## Sn5HgSe6 (space group C2/m)
r2SCAN meta-GGA results
density of states within about 0.4 eV of the Fermi level: 0.264 states/eV per atom